Within r²SCAN+rVV10, the band of the Si-N stretch of N bonded to two C and Si (mixed with the symmetric N-C stretch of CH3 bonded to N; one mode per cell) at the reacting site after the step HfCp(NMe2)3 → Hf(C5H5)(NMe2)2* + NMe2* on clean silicon (100) surface with p(2×2) dimer buckling (lateral cell size 1.2 nm²) (remark: the product may have lower forms) is found to have an average interatomic distance in the bonds that stretch of 1.755 Å, an interatomic force constant along the bond axis, from the Cartesian Hessian of 17.1 eV/Å² and an assigned motion's contribution to the vibrational band of 67 %. Within rev-vdW-DF2, the band of the symmetric Mo-O stretch of O bonded to C and two Mo (mixed with the symmetric Mo-C stretch of C bonded to three Mo, O and W; one mode per cell) at the reacting site after the step W(CO)6 → W(CO)5* + CO* on bare Mo(110) (1.1 nm² cell) (remark: the product may have lower forms) is found to have an average interatomic distance in the bonds that stretch of 2.152 Å. The band of the O-H stretch of weakly hydrogen-bonded OH bonded to Si (3 modes per cell) at the reacting site after the step O-SiMe3* + Al2Me6 → O-Al2Me5* + SiMe4 (earlier: SiMe3(NMe2) binds at O-H and loses NMe2 as HNMe2) on α-cristobalite SiO2(101) with 4.9 single silanols per nm² (1.6 nm² cell) was studied in DFT (PBEsol) (remark: the product may have lower forms), where its average interatomic distance in the bonds that stretch equals 0.981 Å. The band of the symmetric Hf-O stretch of O bonded to two Al and Hf (mixed with the Al-O stretch of O bonded to two Al and Hf; skeletal bend at Al bonded to six O; one mode per cell) at the reacting site after the step O-H* + O-Hf(OH)3* → (O)2Hf(OH)2* + H2O (earlier: HfCl4 binds at O-H and loses Cl as HCl, then H2O replaces the grafted group's Cl with OH, releasing HCl (three times)) on hydroxylated α-Al2O3(0001) (15.3 bridging OH/nm²) (lateral cell size 1.4 nm²) was studied in rev-vdW-DF2 (remark: the product may have lower forms), where its average interatomic distance in the bonds that stretch equals 1.967 Å. The band of the symmetric N-H stretch of hydrogen-bonded NH2 bonded to Hf and Si (one mode per cell) at the reacting site after the step N-HfCl3* + N2H4 → N-HfCl2(NHNH2)* + HCl (earlier: HfCl4 binds at N-H and loses Cl as HCl) on β-Si3N4(0001) (NH2: 6.0 nm⁻², NH: 6.0 nm⁻²) (lateral cell size 1.5 nm²) was studied in rev-vdW-DF2 (remark: the product may have lower forms), where its average interatomic distance in the bonds that stretch equals 1.034 Å. The band of the C-C stretch of CH3 bonded to C (mixed with the rock of CH3 bonded to C; the 2nd highest in wavenumber of 4 such; one mode per cell) at the reacting site before the step O-SiH2(NHtBu)* + H2O → O-SiH2(OH)* + tBuNH2 (earlier: SiH2(NHtBu)2 binds at O-H and loses NHtBu as tBuNH2) on amorphous InGaZnO4 with a surface OH density of 6.9 nm⁻² (lateral cell size 1.2 nm²) was studied in DFT (PBEsol) (remark: one small patch, and a learned potential made the glass), where its average interatomic distance in the bonds that stretch equals 1.529 Å.